DFT results

Calculations on Dy2O3 (Ia-3, #206) with r2SCAN meta-GGA yield a B_0 of 156 GPa. When it is measured, the bulk modulus is 150.62 GPa (Mn2O3 type, polycrystal, 298 K, adiabatic, resonance).

With r2SCAN+U, we obtain for Cu2AlCrO4 (P-3m1) a B_0 of 179 GPa.

Calculations on Y2GaSi (P21/m, #11) with r2SCAN meta-GGA yield a B_0 of 82 GPa.

With r2SCAN+rVV10, we obtain for Sr2RhIrSi2 (P-4m2, #115) a B_0 of 43 GPa.